Simulation summary

monoclinic Rh4GeAs3 (Pm) by r²SCAN -> volume 15.4 Å³ per atom